Simulation summary

At the hybrid DFT (HSE06) level, In3LiAs2Te2 (P-4m2, no. 115) shows a calculated band gap of 1.14 eV.

At the G0W0@r2SCAN level, IrCsAs2Se6 (C2/m, no. 12) (against: InP) shows a calculated band gap by G0W0 of 1.11 eV.

At the DFT (r2SCAN) level, Ti6Hf2ScN11 (Cm, no. 8) shows a formation energy of -1.81 eV per atom.

At the DFT (r2SCAN) level, BaHSi2B2O8F (Cm, no. 8) shows a formation energy of -2.80 eV per atom.

According to DFT (r2SCAN), Be3Cr3C (Fd-3m, no. 227) has a volume of 9.5 Å³ per atom.

At the optB86b-vdW level, BiPb (Cmcm, no. 63) shows a volume of 31.8 Å³ per atom.

According to r2SCANh, MgAgGe22O46 (P2/m, no. 10) (remark: the magnetic order is undecided) has a net magnetic moment of 0.01 μB per atom.

At the DFT (r2SCAN) level, the (10-13) surface of LaPdSb (P63mc) shows a surface energy of 0.98 J/m².